We ran r2SCAN on silicon dioxide in P4<sub>1</sub>2<sub>1</sub>2 (α-cristobalite, shear on (001) along [010], other stresses relaxed) and found that its shortest Si-O distance (among the unstrained crystal's neighbours, at the highest stress) is 1.6 Å and its longest Si-O distance (among the unstrained crystal's neighbours, at the highest stress) is 1.63 Å.